Simulation summary

MgRhCuIn in Pmmm by r²SCAN → PDOS(EF) of rhodium 4d orbitals per eV per atom of Rh 0.73, PDOS(EF) of copper 3d orbitals per eV per atom of Cu 0.095, PDOS(EF) of indium 5s orbitals per eV per atom of In 0.069, PDOS(EF) of indium 5p orbitals per eV per atom of In 0.44
La2Ni2GeSi in #99 by r²SCAN → PDOS(EF) of lanthanum 5d orbitals per eV per atom of La 0.61, PDOS(EF) of lanthanum 4f orbitals per eV per atom of La 0.056, PDOS(EF) of nickel 3d orbitals per eV per atom of Ni 0.84, PDOS(EF) of germanium 4s orbitals per eV per atom of Ge 0.009, PDOS(EF) of germanium 4p orbitals per eV per atom of Ge 0.52, PDOS(EF) of silicon 3p orbitals per eV per atom of Si 0.52
Fe-Pt compound Fe4Pt5 in #139 by r²SCAN → PDOS(EF) of iron 3d orbitals per eV per atom of Fe 1.07, PDOS(EF) of platinum 5d orbitals per eV per atom of Pt 0.35
Zr-Co-Cu compound Zr3CoCu2 in #65 by r²SCAN → PDOS(EF) of zirconium 4d orbitals per eV per atom of Zr 0.75, PDOS(EF) of cobalt 3d orbitals per eV per atom of Co 0.18, PDOS(EF) of copper 3d orbitals per eV per atom of Cu 0.12
Sc3Au2Zn4 in C2/m by r²SCAN → PDOS(EF) of scandium 3d orbitals per eV per atom of Sc 0.84, PDOS(EF) of gold 5d orbitals per eV per atom of Au 0.059, PDOS(EF) of zinc 3d orbitals per eV per atom of Zn 0.009
barium palladium aluminum oxide Ba5Pd2AlO11 in #62 by r²SCAN → PDOS(EF) of barium 5d orbitals per eV per atom of Ba 0.052, PDOS(EF) of palladium 4d orbitals per eV per atom of Pd 0.89, PDOS(EF) of aluminum 3p orbitals per eV per atom of Al 0.003, PDOS(EF) of oxygen 2p orbitals per eV per atom of O 0.43
palladium(II) selenide in #84 by r²SCAN → PDOS(EF) of palladium 4d orbitals per eV per atom of Pd 0.037, PDOS(EF) of selenium 4p orbitals per eV per atom of Se 0.055
Y2ZrCo9 in R-3m by r²SCAN → PDOS(EF) of yttrium 4d orbitals per eV per atom of Y 0.40, PDOS(EF) of zirconium 4d orbitals per eV per atom of Zr 0.95, PDOS(EF) of cobalt 3d orbitals per eV per atom of Co 1.16